First-principles data

- amorphous InGaZnO4, O atom (bonded to 1 In, 1 Ga and 2 Zn; to 2 In and 1 Ga without the defect; 3.56 Å from the defect) at an O vacancy holding one H (charge -1; as H on metal; the missing O was bonded to 1 In and 3 Zn; nearest metals Zn at 1.7 Å, Zn at 1.9 Å, Zn at 2.6 Å, In at 3.1 Å and Ga at 3.3 Å): r2SCAN (remark: not checked against measurements; a learned potential made the glass; metals trap two of the electrons, and in HSE06 such forms are almost never as stable as charge +1; without the cell's charged background, about 0.2 eV higher per unit of positive charge; with the core hole its sign may differ) initial-state O 1s core-level binding energy shift relative to the O average in the defect-free film -0.26 eV, initial-state O 1s core-level binding energy shift relative to the same atom in the defect-free structure 0.30 eV